Computed values

1. BaZn2Bi2 (space group P-3m1), Cd substituting for Zn, 1 in 12: HSE06 hybrid DFT density of states within about 0.4 eV of the Fermi energy 0.052 states/eV per atom
2. Pd$_{6}$Au$_{2}$Ag (space group C2/m), (001) surface plane, slab thickness = 7.9 Å: r2SCAN meta-GGA workfunction 4.71 eV
3. ordered TlOCl$_{0.5}$Br$_{0.5}$ (space group Pmm2), freestanding sheet, thickness of 2 layers: r2SCAN+D3(BJ) cleavage energy E$_{cl}$ 0.23 J m-2
4. Ge$_{3}$O$_{4}$, (010)-cut slab, approximately 12 Å thick, with Se on the outermost O sites: r2SCAN meta-GGA density of states within about 0.2 eV of the Fermi energy 0.064 states/eV per atom
5. CdTiO3 (space group Pmc21), In substituting for Ti, 1 in 8: r2SCAN meta-GGA net spin magnetization integrated over the cell 0.928 Bohr magnetons, maximum local spin moment 0.131 Bohr magnetons
6. Ti$_{2}$NbGe$_{2}$ (space group P4/mbm), neutral Ti monovacancy, 40-atom simulation cell: HSE06 hybrid DFT density of states within about 0.4 eV of the Fermi energy 0.421 states/eV per atom
7. TaV$_{2}$Ru (space group F$\bar{4}$3m): r2SCAN meta-GGA mean atomic volume 14.4 A^3/atom
8. MnCoSe$_{2}$ (space group P$\bar{4}$m2), freestanding sheet, 1L: MVS (remark: doubtful) workfunction 5.51 eV